DFT results

Compound	Space group	Method	Result
SiB5C	C2/m	PBE	density 2.69 g/cm³; cohesive energy 6.17 eV/atom
TaMnB	Pnma	r²SCAN	net moment 0.00 μB/atom
hexagonal CsPbAs	P6₃mc	r2SCAN+rVV10	energy of formation -0.48 eV/atom
Cu4NiS4	I4/m	r²SCAN	calculated band gap 0.00 eV